formula  symmetry  functional  remark  average electron effective mass [m₀]
MgAg2SiTe4  I-4  r²SCAN+rVV10  doubtful  0.15
ZnP2  Pna21  DFT (r2SCAN)  -  0.49
C2BrNO  P-1  rVV10  -  3.05
Ga6P3SbAs2  Cm  DFT (LDA)  doubtful: the gap is so narrow that the bands may be inverted  0.08
CuAg2C3N3Se3  Cm  DFT (r2SCAN)  -  0.47
InAlTe2  C2/m  DFT (r2SCAN)  -  0.34
AuAlSe2  P42/m  r²SCAN+D3(BJ)  -  0.55
Pb5SSe3Te  R3m  DFT (PBEsol)  doubtful: the gap is so narrow that the bands may be inverted  0.11
magnesium manganese oxide MgMn2O8  P-3m1  optB88-vdW  -  2.85
LiHfRhSi  F-43m  DFT (r2SCAN)  doubtful: two programs disagree under PBEsol  1.03
potassium silver rhodium hydride K2AgRhH6  P-3m1  DFT (PBEsol)  -  0.63
Cd3Be2SeTe4  I-4m2  DFT (r2SCAN)  -  0.13
lithium yttrium palladium silicide LiYPdSi  F-43m  DFT (PBEsol)  -  0.49
Al3Ga2NPAs3  Cm  DFT (LDA)  -  0.10
Ra2SrS3  Immm  DFT (r2SCAN)  doubtful  0.45
RbAsTe2  R3m  DFT (r2SCAN)  -  0.13
BeZnSnSiP4  I-4  DFT (LDA)  -  0.30
BaSiP2O8  C2/m  DFT (PBEsol)  -  0.50
ordered ZnSe0.5Te0.5  P3m1  DFT (LDA)  -  0.09
lithium sodium bismuth bromide LiNa2BiBr6  R3  DFT (r2SCAN)  -  1.11
Pb2Zn2Se3Te  Pm  mBJ  -  0.31
cesium dititanate (Cs2Ti2O5)  C2/m  r²SCAN+D3(BJ)  doubtful  3.51
ordered Mg0.5Hg0.5S  R-3m  MGGAC  -  0.46
YPbO2Cl  I4mm  DFT (PBEsol)  -  0.51